Computed values

Crystal, Space group, Case, Method, Remark, Result
the gas-phase protolysis Ti(CH3O)Br3 + CH3OH → Ti(CH3O)2Br2 + HBr, -, -, ωB97X-D3(BJ), -, "reaction entropy ΔSr (298 K, 1 bar) -2.2 J/(mol K); zero-point energy difference (products minus reactants) -11.6 kJ mol⁻¹"
(10-10)-oriented AlN whose outermost Al atoms each carry one OH and whose outermost N atoms each carry one H, -, "Si atom (bonded to 2 H and 2 Cl, and to O of the surface) of intact adsorbed SiH2Cl2, coverage = 1.08/nm2", HSE06 ΔSCF on r2SCAN+rVV10 geometries, "its lab check passed, but had no case like this; the surface is metastable, as it has a lower form", "Si 2p3/2 BE (vs. E_vac of the adsorbate-free surface, one-point calibration to experiment) 106.96 eV"
clean Ge(001)-(2×1) apart from the reaction site, -, "reaction SnH2* → Sn* + H2(g) (elimination from an adsorbed fragment; the group's H leaves with one of its own H atoms) bridging the two atoms of one dimer (Ge and Ge), surface cell area 2.56 nm²", HSE06-D3(BJ)//r2SCAN+rVV10, not checked against measurements; the surface rearranged as it relaxed, "ΔE to the non-interacting products (reaction energy) 0.16 eV; reaction energy to the adsorbed products, before desorption 0.06 eV; product desorption energy 0.10 eV"
Co(acac)2 adsorbed on Co/Si-terminated CoSi(100) precovered with 2.6 N(CH3)2 per nm², -, "1.56 nm² cell, acac: acetylacetonate", rev-vdW-DF2, this method missed its lab check on clean surfaces, adsorbate binding energy (negative = attractive) -1.24 eV; adsorption energy difference from the bare surface (positive if weaker) 1.66 eV
"OH- and H-passivated Si(100)-2×1 (one of each per dimer, OH lining one side of the row and H the other)", -, "O atom (in a molecule with no bond to the surface; bonded to C; accepting 2 H bonds from O) of intact adsorbed acetone, coverage = 0.85/nm2", HSE06 ΔSCF on r2SCAN+rVV10 geometries, "not checked against measurements; the surface is metastable, as it has a lower form; at best metastable, as a reacted form is lower; less sure, as electrons probably drifted into a level that the hole pulls down; a charge-transfer final state, so the main line may lie higher", core-level O 1s binding-energy shift (relative to O bonded to C in gaseous acetone) -0.46 eV
Rh(acac)3* → Rh(CH3C(O)CHC(CH2)O)(acac)2* + H* on acac-modified Rh(211) (acac coverage 1.1 nm⁻²), -, "1.78 nm² cell, acac: acetylacetonate", harmonic transition-state theory on optB88-vdW//rev-vdW-DF2, "the same calculation in rev-vdW-DF2 missed its lab check on clean surfaces' barriers; the barrier may be too high, as the path starts above the reactants' lowest state; any barrier to entering the layer is left out; may be too fast, as any rise to the separated fragments isn't counted", "log10(reaction probability per collision from the gas) at 300 °C, site blocking by the layer ignored 0.0"
the intermediate in the aqueous cleavage of the Si-O bond of SiH3-OH by OH⁻, -, "3 further explicit waters, etchant at 1 mol/L, associative path; at this point: adduct", B3LYP-D4/C-PCM, -, length of the Si–O bond to the leaving group 1.843 Å
the reaction CCF3* → CCF2* + F* on Ir(100), -, -, optB88-vdW//rev-vdW-DF2, the same calculation in rev-vdW-DF2 missed its lab check, activation barrier relative to the adsorbed reactant 1.02 eV
Cu, Fm-3m, "Mn-Si pair (Mn on Cu's site and Si on Cu's site), 108-site supercell, 4.40 Å apart, on lattice sites 4.37 Å apart, sharing 2 host neighbours", r2SCAN, -, d_min(Si-Cu) 2.51 Å; off-center displacement of Si 0.02 Å
"Ge-doped InN (P63mc, 2.78% of In sites substituted, 8.9×10²⁰ cm⁻³)", -, "periodic dopants in the neutral charge state, lattice vectors of the r2SCAN-relaxed undoped host", r2SCAN, not checked against measurements, mean stress-free linear lattice strain -0.224 %; Δc/c upon cell relaxation -0.135 %; eigenstrain perpendicular to the c axis -0.269 %; linear lattice strain per unit dopant concentration -2.52 Å³
ZrO2 (Pca2₁) doped with Ce at 6.25% of the cation sublattice, -, "Zr30Ce2O64 SQS (one configuration), (111) film strained biaxially by +1%, collective polarization reversal, o-t-o path", r2SCAN+rVV10, -, V/N_cation at the transition state 34.68 Å³; theoretical energy band gap (at the transition state) 2.5 eV
pristine tantalum (110) substrate, -, "C atom (in C2H5Ga; bonded to 2 H, C and Ga) of reacted GaEt3 (split into C2H5Ga (on Ta), C2H5 (on Ta), C2H4 (on Ta) and H (on Ta)), coverage = 0.81/nm2", r2SCAN+rVV10, other products may be lower, d_C-H 1.09 Å; bonded C–C distance 1.53 Å; d_C-Ga 1.97 Å; height above the topmost non-hydrogen atom of the adsorbate-free surface 4.1 Å
gaseous SnCl2(NH2)2, -, name: diamidodichlorotin, binary-encounter-Bethe (BEB) theory on G0W0 levels//ωB97X-D3(BJ), not checked against measurements, total EI cross section (12 eV) 0.304 Å²; total EI cross section (15 eV) 2.34 Å²; total EI cross section (20 eV) 6.05 Å²; total EI cross section (30 eV) 11.1 Å²; total EI cross section (50 eV) 15.1 Å²; total EI cross section (70 eV) 15.8 Å²
clean Cu2O(111), -, "surface O atom (bonded to 3 Cu, and to Si of the adsorbate; 0.3 Å above the adsorbate-free surface's top heavy atom) beside reacted Si2Cl6 (split into Cl4Si2 (on Cu and O) and 2 × Cl (on Cu)), coverage = 0.81/nm2", r2SCAN+rVV10, "another termination may be more stable; the surface is metastable, as it has a lower form; other products may be lower", minimum O–Cu bond length 1.96 Å; O-Cu bond length (max) 2.11 Å; interatomic distance of the O-Si bond (substrate to adsorbate) 1.61 Å
"gallium zinc oxide (amorphous, 2 Ga per 1 Zn)", -, "O atom (bonded to 2 Ga and 1 Zn at 1.84 to 2.00 Å), sample 5, generated by quenching, no defect introduced", HSE06 on r2SCAN geometries, such values missed their lab check; a learned potential made the glass, ¹⁷O quadrupolar coupling constant C_Q 5.37 MHz
hexagonal NbN (niobium nitride), "P-6m2, No. 187", "vacancy-mediated migration of platinum, on the Nb sublattice, in a pair with one Nb vacancy", r2SCAN, -, QTAIM (Bader) net atomic charge of Pt at the saddle point -0.10 e; Pt magnetic moment at the saddle point 0 μ_B; defect relaxation volume in the saddle-point configuration 0.2 Å³; closest Pt-N contact in the saddle-point configuration 2.24 Å; closest Pt-Nb contact in the saddle-point configuration 2.66 Å